First-principles data

crystal  system  functional  remark  E_vac − E_F [eV]
ZrSnSSe3  sheet, +3.6% uniaxial strain along a shortest lattice vector, other dimensions held  rSCAN  doubtful  6.38
CdGeSe3  sheet  LDA  doubtful  6.27
ZrVSe₂Te₂  two-dimensional structure, +2.4% in-plane biaxial strain  PW91  doubtful  4.97
Zr2VSe6  sheet  PBE  -  5.51
HfSnSe₄  two-dimensional structure, -1% in-plane biaxial strain  PBE  -  5.68
WHfTe₄  two-dimensional structure  revPBE  doubtful  4.97
GeSb₂Se₄  two-dimensional structure, uniaxially strained in-plane by +2%, normal to a shortest lattice vector, remaining dimensions unchanged  LDA  doubtful  4.98
NbMoTe4  sheet, +1% biaxial strain in its plane  PBEsol  -  5.09
MoReS₄  two-dimensional structure, +1.6% in-plane biaxial strain  PBEsol  -  4.36
WAsBr  two-dimensional structure, +1% in-plane biaxial strain  PBEsol  -  4.42
HfSnS₂Se₂  two-dimensional structure, uniaxial strain of -1.5% in the sheet plane, transverse to the shortest primitive vector  PBE+SOC  doubtful  5.81
Zr₃Se₄Te₂  two-dimensional structure, constrained to the Pt₃Se₄Te₂ lattice  RPBE+SOC  doubtful  5.08
CrSbS₃ (chromium antimony trisulfide)  two-dimensional structure, -1.2% in-plane biaxial strain  PBEsol  doubtful  5.11
ZrSnTe₄  two-dimensional structure  HSE06  doubtful: this k-mesh is coarse for a metal  5.38
HfSiTe (hafnium silicon telluride)  two-dimensional structure  PBEsol  -  4.66
WSe₂ (tungsten diselenide)  two-dimensional structure, uniaxial strain of +3% in the sheet plane, transverse to the shortest primitive vector  PBEsol  -  4.95
TiMoSeTe₃  two-dimensional structure  WC  doubtful  5.09
NbS₂ (niobium disulfide)  two-dimensional structure  LDA  -  5.53
HfTaSe₄  two-dimensional structure, +1% in-plane biaxial strain  LDA  -  5.17
FeTaSe₄  two-dimensional structure, ε = +3.6% along the shortest lattice translation, zero transverse strain  r2SCAN  -  5.13
MoSSe  two-dimensional structure  HSE06  doubtful: this k-mesh is coarse for a metal  4.77
SnSSe  sheet, on the lattice of WSSe  PBEsol  doubtful  4.99
PdNb₂S₆  two-dimensional structure, +1.2% in-plane biaxial strain  PBEsol  -  5.75
VS₂ (vanadium disulfide)  two-dimensional structure  PBEsol  -  5.46